DFT results

PET-OMAD-S (machine-learned potential) run on Ba3Ir4Ge16 (Fmmm), neutral Ge vacancy defect (site 1 of 4), 46-atom cell, from the pure elements finished: defect formation enthalpy ΔH_f = 0.97 eV
hybrid DFT (HSE06) run on ordered MgS0.5Te0.5 (I-42d), neutral Mg vacancy defect, 32-atom cell, from the pure elements finished: defect formation enthalpy ΔH_f = 4.23 eV
DFT-PBEsol run on Cr3B2 (P4/mbm), neutral H interstitial, 30-atom cell, B-rich finished: defect formation enthalpy ΔH_f = 0.57 eV
DFT (LDA) run on ordered AlP0.75As0.25 (Amm2), neutral As vacancy defect, 32-atom cell, from the pure elements (remark: doubtful: it includes the strain energy of another functional's geometry) finished: defect formation enthalpy ΔH_f = 4.08 eV